According to DFT-r2SCAN, MgFe2NiC [P4/mmm] has a mean Bader charge on magnesium atoms of 1.57 e, a mean Bader charge on iron atoms of 0.08 e, a mean Bader charge on nickel atoms of -0.31 e and a mean Bader charge on carbon atoms of -1.42 e.
According to r2SCAN+U, LiCuNpO4 [Imma] has a mean Bader charge on lithium atoms of 0.91 e, a mean Bader charge on copper atoms of 0.77 e, a mean Bader charge on neptunium atoms of 2.76 e and a mean Bader charge on oxygen atoms of -1.11 e.
At the DFT-r2SCAN level, Dy9Sb5O5 [P4/n] shows a mean Bader charge on dysprosium atoms of 1.81 e, a mean Bader charge on antimony atoms of -1.81 e and a mean Bader charge on oxygen atoms of -1.45 e.
According to r2SCAN+U, Tl3NiMn2Cl9 [P-3m1] has a mean Bader charge on thallium atoms of 0.81 e, a mean Bader charge on nickel atoms of 1.19 e, a mean Bader charge on manganese atoms of 1.48 e and a mean Bader charge on chlorine atoms of -0.73 e.
At the DFT-r2SCAN level, Y4MgRu2Zn [R-3m] shows a mean Bader charge on yttrium atoms of 1.42 e, a mean Bader charge on magnesium atoms of 1.06 e, a mean Bader charge on ruthenium atoms of -2.82 e and a mean Bader charge on zinc atoms of -1.09 e.
According to DFT-r2SCAN, RbAgAc2F8 [Pmmm] has a mean Bader charge on rubidium atoms of 0.90 e, a mean Bader charge on silver atoms of 0.81 e, a mean Bader charge on actinium atoms of 2.48 e and a mean Bader charge on fluorine atoms of -0.83 e.
According to DFT-r2SCAN, CrZn3 [I4/mmm] has a mean Bader charge on chromium atoms of 0.56 e and a mean Bader charge on zinc atoms of -0.19 e.
At the DFT-r2SCAN level, SrAlO(BO3) [Pccn] shows a mean Bader charge on strontium atoms of 1.67 e, a mean Bader charge on aluminum atoms of 2.56 e, a mean Bader charge on boron atoms of 2.42 e and a mean Bader charge on oxygen atoms of -1.66 e.